Calculated properties

Q: What does r2SCAN meta-GGA give for InPt<sub>2</sub>Cr in P4/mmm?
A: The unit-cell edge length a is 4.123 Å, the c-axis lattice parameter is 3.825 Å, the theoretical density is 14.22 g/cm³, the ⟨d<sub>NN</sub>⟩ is 2.812 Å, the minimum distance from Cr to its nearest neighbors is 2.812 Å and the distance from chromium to the furthest atom in its first coordination sphere is 2.916 Å.

Task: estimate the mBEEF result for Al<sub>6</sub>Mn<sub>2</sub>YLa in Fm-3m.
Answer: average volume per atom 18.6 Å³ per atom